Simulation summary

We ran HSE06@PBE on CaMgNH (space group I-4m2) (on the lattice of CaMgNF) and found that its calculated minimum direct band gap is 3.081 eV.
When wurtzite zinc(II) sulfide (space group P6$_{3}$mc) (initial structure: wurtzite) is calculated with Stillinger-Weber (force field), the E − E(R3m, form 1) is 0.00 meV atom⁻¹.